First-principles data

r²SCAN+rVV10 predicts that an unsupported (111) nanosheet comprising 6 cationic layers of orthorhombic Pca21-ZrO₂ (P ∥ c, 1 OH⁻ (positive face) and 1 H⁺ (negative face) per 46 Å² cell, with 2 Y in place of Zr and 1 missing O, dopants in the −P face's outermost cation layer) (remark: not checked against measurements; includes a lasting rearrangement of the host) has an avg. effective CN of Y of 5.9, a mean yttrium bond length ⟨d⟩ of 2.282 Å, a ⟨q_Bader⟩ of Y of 2.25 e, an Y–Y NN distance of 3.59 Å, a distance from the O vacancy to the nearest Y atom of 2.05 Å and a bond-vector change averaged over bonds far from the dopants of 0.00 Å.